First-principles data

Experimentally, undoped GaP (zincblende, F-43m) has a band gap of 2.3 eV (300 K). At the WC level, Cl substituting for P in zinc-blende GaP (space group F-43m) (1 in 16) shows a calculated widest gap near the Fermi level of 1.119 eV and a calculated gap between filled and empty levels of 0.000 eV.